DFT results

OsFrF6 (R-3) by PBEsol → min. optical phonon freq. at Γ (imag. as negative) 38.63 cm^-1